Simulation summary

Calculations on InSiS<sub>3</sub> (space group P-31m) (under biaxial strain of -1% in the (0001) plane) with r2SCAN+D3(BJ) yield a calculated smallest direct gap of 2.472 eV.
Calculations on InScAl<sub>3</sub>N<sub>5</sub> (space group R3m) (uniaxial strain ε = -1.2% along [0001]) with HSE12 yield a calculated smallest direct gap of 3.256 eV, an energy relative to the unstrained cell of 1.921 meV/atom and a uniaxial stress, positive in tension of -4.222 GPa.